We ran r²SCAN on NaSrVO₄ (space group Cmcm) and found that its formation energy is -2.81 eV/atom.
We ran r²SCAN on CaMn₂Co₅ (space group P-3m1) and found that its formation energy is -0.04 eV/atom.
When V6ZnSn (space group Pmm2) (no spin) is calculated with r²SCAN, the formation energy is 0.06 eV/atom.
We ran SCAN on Zn₄AsTeSeI (space group I-4) and found that its formation energy is -0.47 eV/atom.
We ran r2SCAN+U on Mn₂MoO₆ (space group P-1) and found that its formation energy is -1.98 eV/atom.
When NbP₂Se₇ (space group C2/m) is calculated with r2SCAN+rVV10, the formation energy is -0.36 eV/atom.
When Nd₂EuVSe₆ (space group P2₁2₁2) is calculated with r²SCAN, the formation energy is -1.82 eV/atom.
When Sr₂As (space group R-3m) is calculated with r2SCAN+rVV10, the formation energy is -1.04 eV/atom.
When ThTi₆N₂ (space group C2/m) is calculated with r²SCAN, the formation energy is -0.80 eV/atom.
When GdIn₃O₆ (space group P2₁/c) is calculated with r²SCAN, the formation energy is -2.29 eV/atom.
When LaVP₂ (space group Cmm2) is calculated with r2SCAN+rVV10, the formation energy is -1.30 eV/atom.
We ran r²SCAN on ordered Hf₁₁In₆.₅Ga₃.₅ (space group I4mm) and found that its formation energy is -0.37 eV/atom.
When BaVO(H₂PO₄)(PO₄)·H₂O (space group P2₁/c) is calculated with r2SCAN+U, the formation energy is -2.24 eV/atom.
We ran r2SCAN+rVV10 on Mg₅P₂Te₂ (space group P-3m1) and found that its formation energy is -0.88 eV/atom.
When Ca₃RuCu₂ (space group Pnma) is calculated with r²SCAN, the formation energy is -0.04 eV/atom.
We ran r2SCAN+D4 on VTe₂ (space group P-3m1) and found that its formation energy is -0.45 eV/atom.
When BaCo4F12 (space group C2/m) is calculated with r2SCAN+U, the formation energy is -2.55 eV/atom.
When Cu₂NiO₂ (space group C2/c) is calculated with r2SCAN+U, the formation energy is -0.66 eV/atom.
We ran r²SCAN on LiLa2V3O6(CO3)2 (space group P-1) and found that its formation energy is -2.63 eV/atom.
We ran r2SCAN+rVV10 on LaRe₂As₅ (space group P-1) (spin-unpolarized) and found that its formation energy is -0.46 eV/atom.
When RbPaS₃ (space group R-3) is calculated with HSEsol, the formation energy is -1.75 eV/atom.
When ScTi₄N₅ (space group C2/m) is calculated with r²SCAN, the formation energy is -1.92 eV/atom.
We ran r2SCAN+rVV10 on NbSeO₄ (space group P1) and found that its formation energy is -1.95 eV/atom.
When BiSnCl5 (space group P21/c) is calculated with r2SCAN+rVV10, the formation energy is -1.21 eV/atom.